DFT results

formula & space group & theory & result \\
\hline
hexagonal CaGe3O4 & P-62c & DFT-r2SCAN & theoretical density 4.57 g cm⁻³; E_hull (compound itself excluded from the hull) 151 meV atom⁻¹; energy of cohesion 4.92 eV atom⁻¹ \\
cubic IrAsSe & P2_13 & DFT-r2SCAN & theoretical band gap Eg 1.63 eV \\
triclinic Sr4Mg3BeCo4(PO4)8 & P1 & r²SCAN+U & theoretical density 3.90 g cm⁻³; E_hull (compound itself excluded from the hull) 25 meV atom⁻¹ \\
tetragonal K3Zn2HF6 & I4/mmm & DFT-r2SCAN & total magnetic moment per atom 0.00 μ_B/atom \\